First-principles data

Task: estimate the DD-PBE0 on HSE06 geometries result for a Ru atom occupying an Al lattice site (RuAl) in α-aluminium oxide [R-3c, no. 167] (0 charge state, S = 1/2, symmetry close to C3).
Answer: net spin on all the Al atoms 0.01 electrons, net spin on all the O atoms 0.15 electrons and net spin on all the Ru atoms 0.84 electrons

Q: What does r²SCAN on HSE06 geometries give for a Ta atom occupying an Al lattice site (TaAl) in wurtzite aluminium nitride (q = 0, S = 1, approx. C3v)?
A: The net spin on all the Al atoms is 0.26 electrons, the net spin on all the N atoms is 0.47 electrons and the net spin on all the Ta atoms is 1.27 electrons.